We ran r2SCAN on HSE06 geometries on F on O's site next to interstitial H in monoclinic HfO2 (P21/c) (charge +1, spin 1/2, on the O site with 3 Hf at a mean 2.08 Å, about C1 symmetry, nucleus: H with 1 O at 0.98 Å and 1 Hf at 2.34 Å, part of the defect, 2.34 Å from the atom with the most spin) (remark: this charge is never the stable one) and found that its isotropic ¹H hyperfine coupling a is 6.54 MHz, its axial ¹H hyperfine coupling b (A∥ = a + 2b) is 1.92 MHz and its net spin on the atom (in its Voronoi cell) is 0.010 electrons. We ran r2SCAN on HSE06 geometries on the H interstitial adjacent to a substitutional Ge impurity (H(i)–Ge(Si)) in diamond cubic Si (charge 0, spin 1/2, about C3v symmetry, nucleus: H with 1 Si at 1.58 Å and 1 Ge at 1.71 Å, part of the defect, 1.71 Å from the atom with the most spin) (remark: this charge is never the stable one; probably depends on the cell's size) and found that its isotropic ¹H hyperfine coupling a is -42.8 MHz, its axial ¹H hyperfine coupling b (A∥ = a + 2b) is 9.56 MHz and its net spin on the atom (in its Voronoi cell) is 0.059 electrons. We ran HSE06 on the H interstitial adjacent to a Si vacancy (H(i)–V(Si)) in 4H-SiC (#186) (4H polytype, charge -1, spin 1, on the hexagonal site of Si, about C3v symmetry, nucleus: H with 1 C at 1.10 Å, part of the defect, 2.49 Å from the atom with the most spin) and found that its isotropic ¹H hyperfine coupling a is 0.36 MHz, its axial ¹H hyperfine coupling b (A∥ = a + 2b) is 0.52 MHz and its net spin on the atom (in its Voronoi cell) is 0.036 electrons. We ran r2SCAN on HSE06 geometries on the H interstitial adjacent to the H interstitial (H(i)–H(i)) in corundum (Al2O3) (charge +1, spin 1/2, about C1 symmetry, nucleus: H with 1 H at 1.14 Å, part of the defect and with the most spin) (remark: this charge is never the stable one) and found that its isotropic ¹H hyperfine coupling a is 1190 MHz, its axial ¹H hyperfine coupling b (A∥ = a + 2b) is 10.2 MHz and its net spin on the atom (in its Voronoi cell) is 0.468 electrons. When O on N's site next to interstitial H in Si2N2O (Cmc21) (charge -1, spin 1/2, about C1 symmetry, nucleus: H with 1 Si at 1.47 Å, part of the defect, 2.75 Å from the atom with the most spin) is calculated with r2SCAN on HSE06 geometries (remark: this charge is never the stable one), the isotropic ¹H hyperfine coupling a is 66.4 MHz, the axial ¹H hyperfine coupling b (A∥ = a + 2b) is 3.91 MHz and the net spin on the atom (in its Voronoi cell) is 0.083 electrons. We ran PBEsol on HSE06 geometries on the H interstitial adjacent to a F dopant on an O site (H(i)–F(O)) in monoclinic ZrO2 (charge +1, spin 1/2, on the O site with 3 Zr at a mean 2.09 Å, about C1 symmetry, nucleus: H with 1 O at 0.97 Å and 1 Zr at 2.48 Å, part of the defect, 2.58 Å from the atom with the most spin) (remark: this charge is never the stable one) and found that its isotropic ¹H hyperfine coupling a is 22.8 MHz, its axial ¹H hyperfine coupling b (A∥ = a + 2b) is 1.84 MHz and its net spin on the atom (in its Voronoi cell) is 0.014 electrons. We ran r2SCAN on HSE06 geometries on the H interstitial (H(i)) in c-BN (charge 0, spin 1/2, about C3v symmetry, nucleus: H with 1 N at 1.05 Å and 1 B at 1.31 Å, part of the defect, 1.31 Å from the atom with the most spin) and found that its isotropic ¹H hyperfine coupling a is 24.8 MHz, its axial ¹H hyperfine coupling b (A∥ = a + 2b) is 56.3 MHz and its net spin on the atom (in its Voronoi cell) is 0.149 electrons. When the H interstitial adjacent to the F interstitial (H(i)–F(i)) in α-quartz SiO2 (charge -1, spin 1/2, about C1 symmetry, nucleus: H with 1 Si at 2.18 Å and 3 O at 2.29 to 2.43 Å, part of the defect and with the most spin) is calculated with PBEsol on HSE06 geometries (remark: this charge is never the stable one), the isotropic ¹H hyperfine coupling a is 1288 MHz, the axial ¹H hyperfine coupling b (A∥ = a + 2b) is 3.16 MHz and the net spin on the atom (in its Voronoi cell) is 0.769 electrons. When a vacancy of Ga next to interstitial H in wurtzite GaN (P63mc) (charge +1, spin 3/2, about Cs symmetry, nucleus: H with 1 N at 1.02 Å, part of the defect, 2.7 Å from the atom with the most spin) is calculated with r2SCAN on HSE06 geometries (remark: a state with opposed spins is lower; the ground state is unsure), the isotropic ¹H hyperfine coupling a is 0.47 MHz, the axial ¹H hyperfine coupling b (A∥ = a + 2b) is 1.69 MHz and the net spin on the atom (in its Voronoi cell) is 0.034 electrons.